## hafnon (HfSiO4), phosphorus replacing silicon next to phosphorus replacing silicon, charge 0, atom: P with 4 O at 1.54 to 1.55 Å, part of the defect
PBEsol ΔSCF on r2SCAN geometries results
remark: such values missed their lab check, which had only other elements
P 2p XPS chemical shift vs. P on the Si site (q = +1): -0.28 eV

## ZB InP, hydrogen interstitial next to boron replacing indium, charge -1, atom: P with 3 In at 2.52 Å, 2.3 Å from the defect
PBEsol ΔSCF on r2SCAN geometries results
remark: such values missed their lab check, which had only other elements; one k-point can split like atoms by about 0.3 eV
P 2p core-level shift relative to the perfect crystal: -0.76 eV